Calculations on Ni<sub>3</sub>Pd<sub>4</sub> in C2/m with r2SCAN yield a total magnetic moment per atom of 0.56 μB/atom.
With r2SCAN, we obtain for CuNi<sub>3</sub>Sn<sub>2</sub>S<sub>8</sub> in Imm2 a number of electrons in occupied 3d states per Cu atom of 9.6, a centre of gravity of the occupied Cu 3d states with respect to the Fermi energy of -2.19 eV, a number of electrons in occupied 3d states per Ni atom of 8.5, a centre of gravity of the occupied Ni 3d states with respect to the Fermi energy of -2.56 eV, a number of electrons in occupied 5s states per Sn atom of 1.2 and a centre of gravity of the occupied Sn 5s states with respect to the Fermi energy of -8.57 eV.
With r2SCAN, we obtain for Ca<sub>4</sub>RhO<sub>6</sub> in R-3c a Pugh's ratio B/G of 2.30, a longitudinal acoustic velocity of 6.66 km/s, a S-wave velocity V<sub>S</sub> of 3.49 km/s, an average speed of sound of 3.91 km/s, a Θ<sub>D</sub> of 500 K and a minimum phonon thermal conductivity of 1.4 W m-1 K-1.
With r2SCAN, we obtain for FeIr in C2/m a D(E<sub>F</sub>) with spin-orbit interaction of 0.74 per eV per atom and a cohesive energy with SOC of 5.62 eV atom⁻¹.